Relaxed structures from a DFT study of C on Te's site beside a vacancy of Te in the same plane in free-standing monolayer 2H-MoTe2

They can include metastable forms and reference structures, such as a clean host or a free molecule. Learned potentials proposed many of the starting structures, and made any amorphous part.

A slab (CMo36Te70, charge +1, net moment 5 μB), relaxed in r2SCAN+rVV10:
107
Lattice="21.2375 0 0 -10.6187 18.3922 0 0 0 20" pbc="T T F"
Te 0.059 1.975 7.948
Te 1.812 5.083 8.238
Te 3.599 2.014 8.309
Te 17.664 2.019 8.251
Te 15.864 5.097 8.291
Te -3.554 8.253 8.305
Te 0.002 8.282 8.268
Te -8.808 17.316 8.318
Te 8.824 17.35 8.332
Te 7.105 2.045 8.425
Te 14.161 2.048 8.438
Te 10.624 2.051 8.449
Te -1.78 5.116 8.442
Te 5.306 5.114 8.416
Te 12.369 5.117 8.448
Te 3.528 8.167 8.434
Te 14.143 8.175 8.426
Te 12.376 11.236 8.443
Te -5.32 11.254 8.425
Te -1.765 11.284 8.411
Te 1.789 11.269 8.427
Te -7.064 14.287 8.402
Te -3.523 14.316 8.423
Te 0.018 14.325 8.439
Te 3.548 14.313 8.449
Te 7.071 14.29 8.434
Te 10.611 14.288 8.411
Te -5.264 17.348 8.382
Te -1.745 17.378 8.434
Te 1.779 17.378 8.444
Te 5.308 17.363 8.41
Te 8.84 5.113 8.457
Te 7.07 8.171 8.462
Te 10.6 8.176 8.459
Te 5.31 11.234 8.459
Te 8.836 11.231 8.452
Mo -1.612 2.836 9.94
Mo 0.023 0.109 10.004
Mo 1.666 2.965 9.992
Mo 0.123 6.234 9.992
Mo 17.55 6.204 10.042
Mo 17.729 0.069 10.142
Mo -7.072 18.387 10.126
Mo 10.631 0.008 10.244
Mo 14.188 0.002 10.224
Mo 5.278 3.053 10.177
Mo 8.848 3.068 10.246
Mo 12.399 3.076 10.237
Mo 16.017 3.102 10.154
Mo 3.455 6.063 10.174
Mo 7.054 6.12 10.247
Mo 14.202 6.114 10.206
Mo -5.288 9.18 10.193
Mo -1.772 9.192 10.159
Mo 1.72 9.189 10.187
Mo 5.287 9.18 10.247
Mo 12.388 9.192 10.24
Mo -7.085 12.272 10.225
Mo -3.54 12.271 10.215
Mo 0.009 12.27 10.221
Mo 3.545 12.269 10.246
Mo 10.607 12.262 10.235
Mo -8.84 15.331 10.173
Mo -5.312 15.327 10.205
Mo -1.761 15.337 10.232
Mo 1.783 15.34 10.245
Mo 5.328 15.34 10.232
Mo 8.854 15.359 10.187
Mo -3.536 18.389 10.214
Mo 10.607 6.136 10.255
Mo 8.838 9.2 10.261
Mo 7.083 12.264 10.252
C 0.022 2.018 10.708
Te 3.407 2.037 11.894
Te 17.915 2.157 11.914
Te 1.559 4.948 11.884
Te -8.899 17.46 11.89
Te 8.932 17.503 11.899
Te 7.035 2.043 12.006
Te 10.631 2.053 12.041
Te 14.243 2.073 11.98
Te 5.227 5.078 11.996
Te 8.829 5.105 12.049
Te 12.421 5.119 12.025
Te 16.03 5.107 11.985
Te -3.499 8.117 11.961
Te -0.046 8.093 11.955
Te 3.466 8.112 11.982
Te 7.053 8.161 12.049
Te 14.188 8.161 12.003
Te -5.305 11.226 12.002
Te -1.769 11.222 11.989
Te 1.761 11.215 12.014
Te 5.303 11.232 12.044
Te 12.389 11.249 12.029
Te -7.091 14.332 12.006
Te -3.546 14.313 12.014
Te 0.006 14.308 12.029
Te 3.559 14.322 12.038
Te 7.11 14.343 12.023
Te 10.624 14.347 11.993
Te -5.343 17.387 11.981
Te -1.774 17.38 12.028
Te 1.799 17.389 12.036
Te 5.387 17.422 11.994
Te 10.619 8.179 12.051
Te 8.849 11.251 12.052

A slab (CMo36Te70, charge +1, net moment 1 μB), relaxed in HSE06:
107
Lattice="21.0747 0 0 -10.5374 18.2512 0 0 0 20" pbc="T T F"
Te -0.024 2.03 8.006
Te -1.803 5.118 7.993
Te 1.721 5.122 8.207
Te 3.538 2.031 8.285
Te 17.602 2.066 8.254
Te 15.81 5.113 8.292
Te -3.55 8.113 8.271
Te 0.008 8.108 8.262
Te -1.752 11.174 8.339
Te -8.755 17.198 8.275
Te -5.238 17.233 8.343
Te 8.756 17.21 8.291
Te 7.039 2.045 8.387
Te 10.551 2.05 8.414
Te 14.077 2.059 8.388
Te 5.233 5.087 8.393
Te 8.765 5.081 8.432
Te 12.285 5.083 8.404
Te 3.509 8.103 8.385
Te 7.011 8.106 8.427
Te 10.516 8.108 8.425
Te 14.023 8.112 8.377
Te 5.266 11.14 8.423
Te 8.765 11.137 8.422
Te 12.278 11.142 8.399
Te -5.279 11.153 8.362
Te 1.768 11.159 8.375
Te -7.017 14.177 8.369
Te -3.499 14.202 8.37
Te 0.019 14.213 8.387
Te 3.526 14.203 8.413
Te 7.018 14.18 8.401
Te 10.525 14.172 8.367
Te -1.735 17.255 8.397
Te 1.778 17.26 8.405
Te 5.281 17.253 8.372
Mo 1.608 3.045 9.926
Mo -1.625 3.208 9.87
Mo -0.181 5.971 9.912
Mo -0.009 0.082 9.985
Mo -3.383 6.03 9.961
Mo 3.489 -0.001 10.082
Mo 17.626 0.069 10.101
Mo 5.225 3.041 10.14
Mo 15.936 3.104 10.086
Mo 3.388 6.046 10.136
Mo -1.765 9.073 10.052
Mo 1.726 9.093 10.129
Mo 15.813 9.103 10.129
Mo -3.514 12.157 10.143
Mo -5.269 15.218 10.149
Mo 8.796 15.239 10.147
Mo 12.276 15.224 10.123
Mo 7.014 0.013 10.165
Mo 10.558 0.02 10.193
Mo 14.1 0.032 10.175
Mo 8.776 3.047 10.203
Mo 12.327 3.067 10.19
Mo 6.979 6.081 10.21
Mo 10.539 6.087 10.214
Mo 14.09 6.087 10.156
Mo 5.243 9.102 10.207
Mo 8.765 9.119 10.221
Mo 12.289 9.121 10.194
Mo 0.003 12.159 10.153
Mo 3.506 12.161 10.194
Mo 7.021 12.169 10.209
Mo 10.531 12.172 10.189
Mo 14.049 12.158 10.167
Mo -1.75 15.212 10.17
Mo 1.77 15.226 10.189
Mo 5.297 15.242 10.185
C -0.085 2.004 10.465
Te 3.334 2.058 11.813
Te 17.86 2.221 11.806
Te 1.426 4.94 11.815
Te -0.087 7.935 11.808
Te -3.444 7.995 11.84
Te 14.178 2.093 11.92
Te 5.151 5.05 11.947
Te 15.993 5.101 11.866
Te 3.43 8.057 11.95
Te -5.25 11.123 11.936
Te -1.758 11.08 11.894
Te 1.724 11.108 11.947
Te -7.038 14.216 11.929
Te -3.518 14.185 11.939
Te 10.543 14.23 11.948
Te -8.84 17.322 11.857
Te -5.312 17.26 11.921
Te 5.353 17.313 11.94
Te 8.851 17.355 11.883
Te 6.974 2.036 11.956
Te 10.562 2.046 11.981
Te 8.758 5.07 11.993
Te 12.347 5.084 11.978
Te 6.992 8.098 12.007
Te 10.541 8.112 12.001
Te 14.085 8.104 11.953
Te 5.25 11.144 11.99
Te 8.78 11.162 11.997
Te 12.301 11.16 11.973
Te 0.002 14.184 11.955
Te 3.53 14.211 11.97
Te 7.052 14.234 11.969
Te -1.762 17.247 11.957
Te 1.796 17.267 11.969

A slab (CMo36Te70, charge +1, net moment 3 μB), relaxed in HSE06:
107
Lattice="21.0747 0 0 -10.5374 18.2512 0 0 0 20" pbc="T T F"
Te 0.052 1.967 7.991
Te 17.511 1.997 8.159
Te 1.779 5.07 8.24
Te 0.014 8.203 8.206
Te 3.585 2.01 8.262
Te -1.767 5.093 8.291
Te 15.787 5.107 8.315
Te -3.554 8.13 8.302
Te -8.749 17.177 8.282
Te 8.735 17.183 8.272
Te 7.055 2.033 8.39
Te 10.551 2.041 8.415
Te 14.066 2.053 8.409
Te 5.269 5.077 8.381
Te 8.78 5.078 8.432
Te 12.281 5.082 8.407
Te 3.5 8.109 8.404
Te 7.013 8.108 8.427
Te 10.522 8.111 8.428
Te 14.034 8.113 8.415
Te 5.266 11.143 8.416
Te 8.768 11.137 8.425
Te 12.28 11.143 8.407
Te -5.283 11.157 8.38
Te -1.76 11.166 8.392
Te 1.769 11.175 8.388
Te -7.012 14.167 8.375
Te -3.501 14.197 8.384
Te 0.012 14.209 8.393
Te 3.514 14.196 8.415
Te 7.007 14.164 8.387
Te 10.527 14.171 8.373
Te -5.234 17.221 8.351
Te -1.733 17.244 8.403
Te 1.766 17.248 8.4
Te 5.26 17.226 8.366
Mo 19.344 2.876 9.842
Mo -0.021 0.041 9.953
Mo 1.708 2.956 9.963
Mo -3.513 6.109 10.041
Mo 0.019 6.22 9.957
Mo 3.505 0.016 10.084
Mo 17.598 0.073 10.08
Mo 5.238 3.032 10.137
Mo 15.946 3.09 10.099
Mo 3.447 6.031 10.136
Mo -1.754 9.043 10.101
Mo 1.688 9.113 10.146
Mo -8.78 15.215 10.13
Mo 8.77 15.224 10.136
Mo 7.022 0.002 10.17
Mo 10.559 0.012 10.197
Mo 14.083 0.006 10.173
Mo 8.784 3.042 10.205
Mo 12.31 3.07 10.198
Mo 6.995 6.075 10.207
Mo 10.545 6.09 10.218
Mo 14.071 6.062 10.182
Mo -5.245 9.128 10.168
Mo 5.247 9.118 10.206
Mo 8.767 9.116 10.221
Mo 12.282 9.129 10.207
Mo -3.535 12.167 10.17
Mo 0.014 12.174 10.173
Mo 3.515 12.159 10.2
Mo 7.017 12.166 10.207
Mo 10.532 12.17 10.193
Mo 14.045 12.157 10.184
Mo -5.272 15.21 10.161
Mo -1.75 15.206 10.183
Mo 1.758 15.224 10.194
Mo 5.292 15.22 10.181
C 0.032 2.005 10.471
Te 1.539 4.943 11.813
Te -8.847 17.327 11.836
Te 3.395 2.028 11.869
Te 14.164 2.074 11.914
Te 17.797 2.134 11.88
Te 15.922 5.073 11.911
Te -3.473 8.047 11.911
Te -0.053 8.029 11.932
Te 3.437 8.059 11.934
Te -1.761 11.096 11.907
Te -7.04 14.217 11.948
Te 10.534 14.236 11.941
Te -5.31 17.257 11.926
Te 5.348 17.293 11.927
Te 8.835 17.346 11.85
Te 6.985 2.028 11.958
Te 10.558 2.036 11.989
Te 5.192 5.041 11.952
Te 8.766 5.067 11.995
Te 12.322 5.074 11.998
Te 6.994 8.099 12.003
Te 10.535 8.114 12.009
Te 14.072 8.105 11.961
Te -5.265 11.147 11.971
Te 1.739 11.126 11.963
Te 5.257 11.146 11.999
Te 8.779 11.162 11.996
Te 12.291 11.165 11.988
Te -3.521 14.196 11.96
Te 0.001 14.192 11.976
Te 3.527 14.21 11.973
Te 7.046 14.225 11.972
Te -1.759 17.243 11.966
Te 1.791 17.258 11.979

A slab (CMo36Te70, net moment 2 μB), relaxed in HSE06:
107
Lattice="21.0747 0 0 -10.5374 18.2512 0 0 0 20" pbc="T T F"
Te 0.017 1.976 7.96
Te 3.537 2.022 8.335
Te 17.559 2.017 8.297
Te -1.775 5.07 8.262
Te 1.741 5.105 8.272
Te 15.788 5.074 8.348
Te 0.018 8.119 8.327
Te -3.54 8.153 8.3
Te -8.747 17.199 8.321
Te 8.76 17.222 8.345
Te 7.036 2.035 8.427
Te 14.06 2.035 8.439
Te 5.248 5.08 8.424
Te 12.281 5.071 8.441
Te 3.505 8.1 8.445
Te 14.042 8.112 8.437
Te 12.285 11.149 8.436
Te -5.275 11.163 8.413
Te -1.747 11.162 8.419
Te 1.77 11.158 8.425
Te -7.012 14.182 8.414
Te -3.496 14.197 8.417
Te 0.015 14.203 8.436
Te 7.02 14.185 8.437
Te 10.533 14.181 8.402
Te -5.232 17.225 8.38
Te -1.736 17.243 8.444
Te 1.766 17.243 8.447
Te 5.263 17.234 8.41
Te 10.543 2.036 8.455
Te 8.768 5.074 8.47
Te 7.015 8.107 8.462
Te 10.525 8.108 8.46
Te 5.268 11.142 8.462
Te 8.771 11.143 8.461
Te 3.519 14.194 8.459
Mo -1.538 2.941 9.939
Mo 0.024 0.133 10.011
Mo 1.587 3.003 9.973
Mo -0.051 6.039 10.02
Mo -3.486 6.15 10.043
Mo 17.589 0.04 10.144
Mo -1.761 9.057 10.135
Mo -7.027 18.24 10.122
Mo 7.015 0.003 10.206
Mo 10.553 0.008 10.237
Mo 14.078 0.004 10.221
Mo 5.235 3.043 10.179
Mo 8.772 3.036 10.24
Mo 12.309 3.055 10.233
Mo 15.89 3.065 10.157
Mo 3.428 6.03 10.187
Mo 6.986 6.08 10.243
Mo 10.541 6.084 10.248
Mo 14.071 6.07 10.201
Mo -5.231 9.122 10.185
Mo 1.722 9.11 10.195
Mo 5.255 9.109 10.246
Mo 12.291 9.132 10.231
Mo -3.519 12.166 10.2
Mo 0.016 12.163 10.211
Mo 3.509 12.153 10.24
Mo 7.023 12.172 10.243
Mo 10.539 12.178 10.224
Mo 14.049 12.163 10.212
Mo -8.791 15.222 10.165
Mo -5.259 15.218 10.194
Mo -1.75 15.203 10.22
Mo 1.76 15.217 10.236
Mo 5.289 15.229 10.225
Mo 8.801 15.233 10.181
Mo 8.771 9.117 10.253
C -0.015 2.013 10.732
Te 3.337 2.046 11.853
Te 17.801 2.142 11.856
Te 1.526 4.926 11.88
Te 15.937 5.089 11.923
Te -0.052 7.98 11.905
Te -1.755 11.092 11.948
Te -8.837 17.331 11.885
Te 8.864 17.361 11.893
Te 6.972 2.028 11.996
Te 10.55 2.036 12.024
Te 14.135 2.06 11.975
Te 5.183 5.041 11.993
Te 8.762 5.066 12.024
Te 12.33 5.076 12.019
Te -3.463 8.045 11.954
Te 3.452 8.056 11.988
Te 7.003 8.098 12.04
Te 10.546 8.113 12.033
Te 14.086 8.105 11.98
Te -5.258 11.139 11.989
Te 1.739 11.12 12.009
Te 5.262 11.146 12.03
Te 8.787 11.164 12.025
Te 12.299 11.165 12.014
Te -7.036 14.223 11.972
Te -3.519 14.19 11.993
Te 0 14.185 12.011
Te 3.529 14.204 12.012
Te 7.059 14.236 12.004
Te 10.547 14.236 11.985
Te -1.765 17.241 12.001
Te -5.307 17.257 11.968
Te 1.783 17.251 12.02
Te 5.337 17.286 11.987

A slab (CMo36Te70, charge +2), relaxed in HSE06:
107
Lattice="21.0747 0 0 -10.5374 18.2512 0 0 0 20" pbc="T T F"
Te -0.02 2.043 8.023
Te -1.814 5.098 8.003
Te 1.738 5.131 8.167
Te 0.006 8.104 8.244
Te -8.764 17.199 8.246
Te 3.53 2.053 8.282
Te 17.628 2.076 8.305
Te 15.816 5.108 8.294
Te -3.556 8.109 8.259
Te -5.283 11.153 8.346
Te -1.756 11.173 8.326
Te 10.519 14.167 8.345
Te -5.249 17.245 8.335
Te 8.73 17.197 8.267
Te 7.038 2.054 8.377
Te 10.552 2.054 8.407
Te 14.081 2.062 8.39
Te 5.241 5.095 8.38
Te 8.771 5.083 8.422
Te 12.29 5.082 8.4
Te 3.515 8.106 8.369
Te 7.017 8.107 8.408
Te 10.519 8.105 8.409
Te 14.024 8.106 8.368
Te 5.265 11.139 8.402
Te 8.767 11.134 8.405
Te 12.279 11.137 8.377
Te 1.766 11.16 8.354
Te -7.026 14.178 8.357
Te -3.507 14.206 8.354
Te 0.013 14.217 8.372
Te 3.519 14.203 8.398
Te 7.009 14.173 8.38
Te -1.742 17.262 8.39
Te 1.775 17.265 8.398
Te 5.272 17.252 8.363
Mo 1.613 3.103 9.935
Mo -1.545 3.257 9.915
Mo -0.158 5.936 9.889
Mo -0.02 0.035 9.972
Mo -3.384 6.04 9.971
Mo -1.766 9.064 10.039
Mo 3.462 0.013 10.07
Mo 17.624 0.04 10.105
Mo 5.226 3.054 10.134
Mo 15.928 3.112 10.103
Mo 3.387 6.044 10.122
Mo 1.727 9.09 10.11
Mo 15.812 9.103 10.12
Mo -3.521 12.16 10.129
Mo 0.002 12.159 10.136
Mo -5.277 15.224 10.135
Mo 8.792 15.225 10.13
Mo 12.261 15.239 10.105
Mo 7.003 0.025 10.155
Mo 10.554 0.025 10.186
Mo 14.1 0.032 10.173
Mo 8.776 3.05 10.196
Mo 12.326 3.067 10.19
Mo 6.983 6.087 10.198
Mo 10.543 6.091 10.205
Mo 14.095 6.085 10.156
Mo 5.25 9.103 10.19
Mo 8.769 9.116 10.206
Mo 12.288 9.123 10.181
Mo 3.505 12.156 10.176
Mo 7.019 12.166 10.19
Mo 10.537 12.171 10.17
Mo 14.042 12.155 10.152
Mo -1.759 15.213 10.158
Mo 1.764 15.226 10.177
Mo 5.293 15.238 10.172
C 0.016 1.94 10.413
Te 3.338 2.073 11.806
Te 17.875 2.211 11.774
Te 1.435 4.959 11.835
Te -0.084 7.923 11.785
Te -3.447 8.014 11.837
Te 14.166 2.09 11.929
Te 5.157 5.065 11.94
Te 15.987 5.111 11.877
Te 3.433 8.065 11.932
Te 14.081 8.11 11.947
Te -5.255 11.129 11.924
Te -1.761 11.081 11.877
Te 1.722 11.106 11.93
Te -7.05 14.219 11.91
Te -3.526 14.188 11.928
Te -0.006 14.183 11.943
Te 10.538 14.223 11.933
Te -1.771 17.249 11.945
Te -8.849 17.321 11.857
Te -5.326 17.267 11.906
Te 5.341 17.295 11.941
Te 8.846 17.322 11.887
Te 6.974 2.044 11.953
Te 10.558 2.047 11.979
Te 8.761 5.075 11.985
Te 12.343 5.086 11.976
Te 6.996 8.104 11.997
Te 10.542 8.115 11.994
Te 5.249 11.143 11.975
Te 8.782 11.161 11.979
Te 12.3 11.159 11.964
Te 3.524 14.204 11.956
Te 7.047 14.223 11.956
Te 1.79 17.263 11.963

A slab (CMo36Te70, charge -1, net moment 1 μB), relaxed in r2SCAN+rVV10:
107
Lattice="21.2375 0 0 -10.6187 18.3922 0 0 0 20" pbc="T T F"
Te 0.004 2.005 7.928
Te -1.803 5.106 8.094
Te 3.577 2.033 8.312
Te 17.717 2.05 8.299
Te 1.719 5.138 8.301
Te -3.56 8.183 8.334
Te 0.004 8.15 8.347
Te 7.093 2.049 8.441
Te 14.169 2.054 8.43
Te 5.276 5.122 8.44
Te 15.935 5.134 8.362
Te 3.527 8.163 8.449
Te 14.144 8.177 8.44
Te -5.314 11.239 8.436
Te 1.777 11.235 8.448
Te -1.762 11.253 8.412
Te -7.071 14.293 8.43
Te -3.527 14.306 8.438
Te 10.61 14.294 8.431
Te -8.839 17.349 8.357
Te -5.279 17.357 8.395
Te 5.31 17.374 8.423
Te 8.836 17.362 8.355
Te 10.627 2.054 8.47
Te 8.834 5.115 8.485
Te 12.382 5.116 8.461
Te 7.062 8.171 8.492
Te 10.603 8.173 8.49
Te 5.304 11.229 8.491
Te 8.835 11.232 8.488
Te 12.378 11.237 8.469
Te 0.016 14.311 8.454
Te 3.547 14.303 8.475
Te 7.074 14.3 8.467
Te -1.75 17.375 8.451
Te 1.782 17.377 8.462
Mo -1.535 3.079 9.898
Mo -0.013 0.189 10.03
Mo 1.608 2.975 9.959
Mo -0.191 6.023 10.019
Mo -3.397 6.11 10.03
Mo 3.541 0.012 10.136
Mo 16.01 3.096 10.146
Mo -1.774 9.152 10.141
Mo 14.19 0.019 10.234
Mo 17.739 0.048 10.152
Mo 5.267 3.059 10.189
Mo 12.417 3.074 10.248
Mo 3.44 6.091 10.197
Mo 14.19 6.134 10.217
Mo -5.289 9.17 10.203
Mo 1.736 9.159 10.209
Mo -7.074 12.262 10.241
Mo -3.534 12.251 10.22
Mo 0 12.251 10.231
Mo -5.309 15.335 10.217
Mo -1.763 15.327 10.24
Mo 12.381 15.335 10.194
Mo 8.868 15.365 10.212
Mo -3.546 18.39 10.224
Mo 10.63 0.007 10.255
Mo 8.841 3.063 10.26
Mo 7.038 6.119 10.269
Mo 10.619 6.126 10.275
Mo 5.278 9.174 10.276
Mo 8.834 9.192 10.288
Mo 12.394 9.194 10.262
Mo 3.528 12.253 10.268
Mo 7.075 12.267 10.279
Mo 10.612 12.273 10.26
Mo 1.777 15.334 10.258
Mo 5.322 15.355 10.252
C -0.034 2.098 10.748
Te 17.984 2.218 11.826
Te 3.357 2.071 11.883
Te 1.469 4.937 11.855
Te 16.114 5.127 11.916
Te -0.086 7.993 11.911
Te -3.46 8.055 11.94
Te -8.923 17.492 11.892
Te 8.929 17.524 11.931
Te 7.021 2.043 12.015
Te 10.638 2.053 12.044
Te 14.266 2.088 11.994
Te 5.199 5.074 12.01
Te 12.441 5.112 12.041
Te 3.458 8.106 12.024
Te 14.201 8.159 12.025
Te -5.288 11.207 12.012
Te -1.77 11.17 11.984
Te 1.738 11.188 12.029
Te 12.398 11.251 12.046
Te -7.09 14.336 12.011
Te -3.547 14.298 12.015
Te -0.001 14.292 12.035
Te 3.553 14.318 12.048
Te 7.108 14.358 12.037
Te 10.627 14.357 12.021
Te -5.356 17.398 11.989
Te -1.779 17.376 12.03
Te 1.802 17.392 12.039
Te 5.387 17.444 12.007
Te 8.826 5.101 12.058
Te 7.046 8.155 12.072
Te 10.627 8.171 12.067
Te 5.291 11.23 12.065
Te 8.849 11.252 12.07

A slab (CMo36Te70, charge -1, net moment 3 μB), relaxed in r2SCAN+rVV10:
107
Lattice="21.2375 0 0 -10.6187 18.3922 0 0 0 20" pbc="T T F"
Te 0.023 1.972 7.937
Te 1.802 5.106 8.23
Te 3.569 2.029 8.346
Te 17.687 2.025 8.291
Te 15.884 5.109 8.326
Te -3.563 8.234 8.323
Te 0.007 8.255 8.291
Te -8.812 17.326 8.333
Te 7.098 2.043 8.431
Te -1.768 5.115 8.382
Te 5.309 5.107 8.415
Te -5.316 11.259 8.427
Te -1.766 11.269 8.434
Te 1.783 11.27 8.428
Te -7.064 14.293 8.435
Te -3.523 14.315 8.433
Te 0.014 14.324 8.446
Te 10.614 14.291 8.42
Te -5.269 17.356 8.389
Te 5.302 17.364 8.413
Te 8.829 17.357 8.365
Te 10.624 2.05 8.46
Te 14.167 2.049 8.455
Te 8.84 5.109 8.482
Te 12.37 5.11 8.452
Te 3.524 8.159 8.458
Te 7.068 8.168 8.469
Te 10.605 8.17 8.472
Te 14.151 8.172 8.46
Te 5.306 11.232 8.469
Te 8.838 11.229 8.481
Te 12.382 11.235 8.457
Te 3.546 14.311 8.473
Te 7.073 14.295 8.45
Te -1.748 17.378 8.458
Te 1.778 17.379 8.455
Mo -1.555 2.898 9.949
Mo 0.038 0.147 10.024
Mo 1.591 2.996 9.981
Mo 0.084 6.173 9.994
Mo 17.63 6.177 10.056
Mo -7.074 18.371 10.138
Mo 7.07 0.003 10.225
Mo 17.706 0.045 10.157
Mo 5.294 3.064 10.187
Mo 12.393 3.078 10.248
Mo 16.016 3.105 10.164
Mo 3.471 6.035 10.177
Mo 14.181 6.093 10.219
Mo -5.275 9.211 10.206
Mo -1.773 9.164 10.161
Mo 1.714 9.21 10.193
Mo -7.077 12.259 10.238
Mo -3.551 12.276 10.225
Mo 0.019 12.278 10.23
Mo 10.621 12.273 10.249
Mo -5.296 15.343 10.218
Mo -1.762 15.326 10.242
Mo 8.865 15.344 10.203
Mo 12.379 15.339 10.189
Mo 5.33 15.352 10.244
Mo 3.567 18.386 10.235
Mo 10.637 0.013 10.255
Mo 8.844 3.051 10.256
Mo 7.041 6.122 10.256
Mo 10.622 6.132 10.267
Mo 5.299 9.182 10.256
Mo 8.837 9.18 10.273
Mo 12.377 9.198 10.254
Mo 3.538 12.255 10.256
Mo 7.069 12.268 10.263
Mo 1.769 15.343 10.255
C -0.001 2.021 10.78
Te 3.37 2.06 11.864
Te 17.93 2.16 11.879
Te 1.553 4.957 11.893
Te -0.042 8.067 11.935
Te -8.904 17.469 11.911
Te 8.933 17.504 11.902
Te 7.029 2.043 12.021
Te 14.247 2.076 11.983
Te 5.225 5.074 12.011
Te 8.827 5.101 12.044
Te 12.42 5.111 12.045
Te 16.043 5.11 11.977
Te -3.496 8.106 11.961
Te 3.461 8.102 11.969
Te 14.197 8.159 11.998
Te -5.298 11.231 12.024
Te -1.768 11.202 11.978
Te 1.753 11.213 12.029
Te 8.849 11.248 12.049
Te 12.394 11.248 12.043
Te -7.089 14.336 12.002
Te -3.545 14.311 12.026
Te 0.002 14.304 12.041
Te 3.555 14.318 12.035
Te 7.109 14.346 12.032
Te 10.627 14.348 12.015
Te -5.346 17.395 11.998
Te -1.777 17.38 12.026
Te 1.797 17.389 12.046
Te 5.376 17.421 12.015
Te 10.631 2.051 12.051
Te 7.048 8.156 12.061
Te 10.622 8.172 12.063
Te 5.296 11.227 12.054

A slab (CMo36Te70, charge -1, net moment 5 μB), relaxed in r2SCAN+rVV10:
107
Lattice="21.2375 0 0 -10.6187 18.3922 0 0 0 20" pbc="T T F"
Te 0.126 1.933 7.909
Te 17.69 2.053 8.346
Te 1.777 5.069 8.307
Te -3.565 8.286 8.306
Te -0.004 8.258 8.333
Te -8.763 17.29 8.317
Te 3.624 2.005 8.351
Te 5.303 5.1 8.443
Te 15.842 5.11 8.351
Te -5.317 11.274 8.448
Te -7.047 14.284 8.443
Te 10.608 14.29 8.443
Te -5.234 17.339 8.401
Te 8.833 17.356 8.369
Te 7.116 2.035 8.456
Te 10.626 2.046 8.491
Te 14.145 2.044 8.459
Te 8.826 5.109 8.505
Te 12.344 5.11 8.472
Te 3.503 8.146 8.512
Te 7.051 8.167 8.503
Te 10.59 8.174 8.496
Te 14.144 8.189 8.482
Te 5.299 11.229 8.508
Te 8.825 11.23 8.504
Te 12.373 11.241 8.472
Te -1.756 11.267 8.484
Te 1.786 11.267 8.471
Te -3.502 14.311 8.453
Te 0.03 14.323 8.483
Te 3.554 14.313 8.508
Te 7.064 14.298 8.48
Te -1.727 17.37 8.482
Te 1.796 17.378 8.495
Te 5.33 17.385 8.469
Te -1.81 5.086 8.607
Mo 0.086 0.093 10.004
Mo -1.436 2.726 10.014
Mo 1.655 2.9 10.017
Mo 0.093 6.227 10.071
Mo 17.497 6.313 10.094
Mo -7.039 18.351 10.143
Mo 17.756 0.071 10.195
Mo 5.315 3.055 10.216
Mo 15.933 3.104 10.203
Mo 3.473 6.01 10.22
Mo 14.143 6.106 10.238
Mo -5.27 9.228 10.227
Mo -1.793 9.151 10.207
Mo 1.691 9.215 10.244
Mo -8.835 15.327 10.197
Mo -5.28 15.331 10.234
Mo 8.858 15.355 10.225
Mo -3.527 18.384 10.247
Mo 10.645 0.009 10.287
Mo 14.194 0.025 10.272
Mo 8.848 3.053 10.283
Mo 12.396 3.077 10.276
Mo 7.032 6.116 10.286
Mo 10.603 6.132 10.291
Mo 5.287 9.181 10.295
Mo 8.825 9.184 10.299
Mo 12.368 9.209 10.272
Mo -3.554 12.284 10.253
Mo 0.032 12.283 10.272
Mo 3.539 12.26 10.298
Mo 7.068 12.271 10.296
Mo 10.613 12.27 10.268
Mo 14.155 12.264 10.256
Mo -1.75 15.325 10.273
Mo 1.785 15.343 10.294
Mo 5.331 15.352 10.283
C 0.106 1.914 10.866
Te 3.426 2.016 11.902
Te 17.925 2.236 11.928
Te 1.559 4.911 11.911
Te -8.873 17.45 11.916
Te 8.972 17.509 11.925
Te 7.046 2.03 12.047
Te 14.219 2.077 12.048
Te 5.231 5.058 12.05
Te 15.988 5.121 12.012
Te -0.057 8.091 12.016
Te 3.449 8.089 12.004
Te -3.526 8.155 12.042
Te 14.185 8.176 12.012
Te -5.309 11.246 12.047
Te -1.771 11.211 12.007
Te -7.08 14.335 12.02
Te 10.631 14.352 12.023
Te -5.327 17.379 12.014
Te 5.406 17.445 12.037
Te 10.632 2.052 12.078
Te 8.819 5.101 12.074
Te 12.399 5.118 12.071
Te 7.042 8.154 12.091
Te 10.614 8.177 12.083
Te 1.758 11.22 12.077
Te 5.298 11.228 12.091
Te 8.847 11.25 12.077
Te 12.387 11.255 12.063
Te -3.537 14.312 12.055
Te 0.011 14.311 12.08
Te 3.564 14.323 12.081
Te 7.115 14.351 12.065
Te -1.765 17.375 12.059
Te 1.811 17.394 12.079
